DFT results

## rutile TiO2, Mo atom occupying a Ti lattice site, charge -1, spin 3/2, about D2h symmetry, nucleus: Mo with 6 O at 2.05 to 2.06 Å, part of the defect and with the most spin
DD-PBE0 on HSE06 geometries results
atomic spin population (Voronoi partitioning): 2.053 electrons

## InGaZnO4 (P2/m), Hf on In's site next to a vacancy of In, Ga and Zn ordered in rows, charge -1, spin 1/2, on the In site with 6 O at a mean 2.19 Å and the In site with 6 O at a mean 2.19 Å, about C1 symmetry, nucleus: In with 6 O at 2.11 to 2.26 Å, 3.99 Å from the atom with the most spin
HSE results
remark: the isotropic part lacks core polarization
isotropic hyperfine coupling constant a_iso for ¹¹⁵In: -3.22 MHz
axial hyperfine parameter b for indium-115 (with A∥ = a + 2b): 0.24 MHz